crystal & space group & system & theory & remark & isotropic hyperfine constant a(²⁹Si) [MHz] & A_dip(²⁹Si) (A∥ = A_iso + 2A_dip) [MHz] \\
\hline
low quartz (SiO2) & - & B dopant on a Si site paired with a Zr dopant on a Si site, charge 0, spin 1/2, about C1 symmetry, nucleus: Si with 4 O at 1.60 to 1.64 Å, 3.01 Å from the atom with the most spin & DD-PBE0 on HSE06 geometries & the isotropic part lacks core polarization & 13.9 & -0.48 \\
diamond cubic Si & - & substitutional Ga atom paired with Mn at an interstitial site, charge 0, spin 2, about Cs symmetry, nucleus: Si with 4 Si at 2.33 to 2.42 Å and 1 Mn at 2.49 Å, 2.49 Å from the atom with the most spin, mean of 2 alike & HSE06 hybrid DFT & the isotropic part lacks core polarization & 6.71 & 1.03 \\
4H-SiC & P63mc & Al dopant on a Si site paired with a F dopant on a C site, 4H polytype, charge +1, spin 1/2, on the hexagonal site of Si and the quasi-cubic site of C, about Cs symmetry, nucleus: Si with 4 C at 1.87 to 1.91 Å, 2.89 Å from the atom with the most spin, mean of 2 alike & HSE06 hybrid DFT & this charge is never the stable one; the isotropic part lacks core polarization & -26.4 & -1.21 \\